Crystal & Space group & Functional & Remark & Result \\
\hline
GaAlP2 & P2/m & r²SCAN & - & shear modulus (Hill average) 52.54 GPa; Young's modulus (Hill average) 129.6 GPa; Poisson's ratio (Hill average) 0.233; Vickers hardness (empirical estimate) 7.934 GPa; longitudinal speed of sound in a polycrystal 6.892 km/s \\
NbVW & P$\bar{3}$m1 & PET-MAD-S 1.6 (machine-learned potential) & - & shear modulus (Hill average) 46.29 GPa; Young's modulus (Hill average) 127.1 GPa; elastic constant C11 231.9 GPa; elastic constant C12 141.2 GPa; elastic constant C13 134.0 GPa; elastic constant C33 222.6 GPa \\
MgZn$_3$Se$_2$STe & Cm & PET-MAD-S 1.6 (machine-learned potential) & - & shear modulus (Hill average) 25.35 GPa; Young's modulus (Hill average) 65.91 GPa; Poisson's ratio (Hill average) 0.300; longitudinal speed of sound in a polycrystal 4.384 km/s; transverse speed of sound in a polycrystal 2.343 km/s; elastic Debye temperature 269.4 K \\
LuTeCl & P4/nmm & GGA-PBEsol & - & shear modulus (Hill average) 35.16 GPa; Young's modulus (Hill average) 90.71 GPa; elastic constant C11 102.8 GPa; elastic constant C12 67.51 GPa; elastic constant C13 41.40 GPa \\
ZrNbWAl$_9$ & Fmm2 & PET-OMAD-S (machine-learned potential) & - & shear modulus (Hill average) 71.60 GPa; Young's modulus (Hill average) 179.1 GPa; Poisson's ratio (Hill average) 0.251; longitudinal speed of sound in a polycrystal 6.335 km/s; transverse speed of sound in a polycrystal 3.655 km/s; elastic Debye temperature 481.8 K \\
Ag$_2$InGaO$_4$ & P$\bar{3}$m1 & MACE-MPA-0+D3(BJ) (machine-learned potential) & - & shear modulus (Hill average) 38.83 GPa; Young's modulus (Hill average) 105.1 GPa; elastic constant C11 167.1 GPa; elastic constant C12 69.58 GPa; elastic constant C13 75.96 GPa; elastic constant C33 361.9 GPa \\
AgGaP2Se4S2 & C2 & rVV10 & - & shear modulus (Hill average) 13.35 GPa; Young's modulus (Hill average) 34.91 GPa; highest zone-centre vibration of the computed cell 496.9 cm⁻¹; energy of mixing from AgGaP2S6 and AgGaP2Se6 in the C2 structure 2.067 meV/atom; Poisson's ratio (Hill average) 0.308 \\
FrBrCl & C2/m & PET-MAD-S 1.6+D3(BJ) (machine-learned potential) & - & shear modulus (Hill average) 8.04 GPa; Young's modulus (Hill average) 21.12 GPa; Poisson's ratio (Hill average) 0.314; longitudinal speed of sound in a polycrystal 2.499 km/s; transverse speed of sound in a polycrystal 1.303 km/s; elastic Debye temperature 127.4 K \\
Sc$_2$CrN$_3$ & I4/mmm & HSE & not the ground state & shear modulus (Hill average) 180.2 GPa; Young's modulus (Hill average) 427.6 GPa; elastic constant C11 483.8 GPa; elastic constant C12 101.9 GPa; elastic constant C13 105.2 GPa; elastic constant C33 455.8 GPa \\
Zr2MnZn3 & R-3m & MACE-MPA-0 (machine-learned potential) & - & shear modulus (Hill average) 46.19 GPa; Young's modulus (Hill average) 118.8 GPa; elastic constant C11 142.8 GPa; elastic constant C12 63.62 GPa; elastic constant C13 63.38 GPa; elastic constant C33 169.4 GPa \\
Li$_2$BaCaBi$_2$ & P$\bar{3}$m1 & vdW-DF3-opt2 & - & shear modulus (Hill average) 26.19 GPa; Young's modulus (Hill average) 61.91 GPa; elastic constant C11 72.21 GPa; elastic constant C12 13.30 GPa; elastic constant C13 16.93 GPa \\
Sr$_2$CN$_2$F$_2$ & P$\bar{3}$m1 & GGA-PBEsol & - & shear modulus (Hill average) 17.11 GPa; Young's modulus (Hill average) 47.31 GPa; elastic constant C11 98.57 GPa; elastic constant C12 43.13 GPa; elastic constant C13 50.69 GPa \\